DFT results

Task: estimate the r2SCAN result for the Sc(B) defect in cubic boron nitride (BN) (space group F-43m) (charge 0, atom: B with 4 N at 1.53 to 1.57 Å, 5.1 Å from the defect).
Answer: QTAIM atomic charge of B in the ground state 2.20 e and defect-induced change in the Bader charge on boron 0.01 e